Calculations on orthorhombic ScPt$_2$Sn in Pmmn with r²SCAN yield a maximum ρλ over the transport axes of 24.3 ×10⁻¹⁶ Ω m².

With r²SCAN, we obtain for triclinic Sr$_2$CaTi$_3$O$_9$ in P1 a calculated VBM–CBM gap of 2.61 eV.

Calculations on K3V5S10 in P1 with r2SCAN shifted to the HSE06 gap yield a calculated absorption onset relative to the band gap of 0.00 eV, a photon energy at which the direct absorption coefficient reaches 10 μm⁻¹ of 0.94 eV, an α$_{direct}$ at λ = 589 nm of 26 per μm and a η$_{max}$ of an ideal 0.5 μm thick solar cell (direct transitions only) of 26.4 %.

Calculations on orthorhombic BaTa$_6$O$_{16}$ in Amm2 with r²SCAN yield a mean Bader basin volume V$_{Bader}$ of Ba of 21.9 Å^3, a mean Bader basin volume V$_{Bader}$ of Ta of 9.1 Å^3 and a mean Bader basin volume V$_{Bader}$ of O of 14.0 Å^3.

With r2SCAN+rVV10, we obtain for C14H23NOSi in P-1 a n(C 2p) per atom summed over filled states of 3.1, an occupied C 2p band centre relative to the VBM of -3.64 eV, a n(O 2p) per atom summed over filled states of 4.8 and an occupied O 2p band centre relative to the VBM of -3.18 eV.

Calculations on B2 CoAl with r²SCAN yield a cobalt 3d density of states at the Fermi energy per eV per cobalt atom of 0.24 and an aluminum 3p density of states at the Fermi energy per eV per aluminum atom of 0.080.

With r²SCAN, we obtain for rhombohedral Cs₂URu₃O₁₂ in R-3m an average volume per atom of 15.5 Å3/atom.

With r²SCAN, we obtain for hexagonal Ti$_2$TaB$_6$ in P6/mmm an average volume per atom of 8.7 Å3/atom.

With r²SCAN, we obtain for orthorhombic LaMgCu$_5$ in Pnma a mean Bader basin volume V$_{Bader}$ of La of 21.4 Å^3, a mean Bader basin volume V$_{Bader}$ of Mg of 6.7 Å^3 and a mean Bader basin volume V$_{Bader}$ of Cu of 16.8 Å^3.

Calculations on hexagonal TiMo$_2$GaC$_2$ in P6$_3$/mmc with r²SCAN (remark: metallic, and in good metals electrons carry most of the heat) yield a κ$_e$ (Wiedemann–Franz, 300 K) of 13 W/(m K), a B/G of 1.73, a P-wave velocity V$_P$ of 7.40 km s⁻¹, a v$_t$ of 4.23 km s⁻¹, an average speed of sound of 4.70 km s⁻¹, a Debye temperature of 610 K and a glass limit of κ$_{lat}$ of 1.7 W/(m K).

Calculations on monoclinic TiCl$_3$ in C2/c with r2SCAN+U+rVV10 shifted to the HSE06 gap yield a calculated absorption onset relative to the band gap of 0.06 eV, a photon energy at which the direct absorption coefficient reaches 10 μm⁻¹ of 4.54 eV, an α$_{direct}$ at λ = 589 nm of 0.00 per μm and a η$_{max}$ of an ideal 0.5 μm thick solar cell (direct transitions only) of 8.5 %.

With r²SCAN, we obtain for tetragonal PbCu$_2$GeS$_4$ in I$\bar{4}$2m a n(Pb 6s) per atom summed over filled states of 2.0, an occupied Pb 6s band centre relative to the VBM of -7.86 eV, a n(Pb 6p) per atom summed over filled states of 1.5, a n(Cu 3d) per atom summed over filled states of 9.8, an occupied Cu 3d band centre relative to the VBM of -1.84 eV and a n(Ge 4s) per atom summed over filled states of 1.2.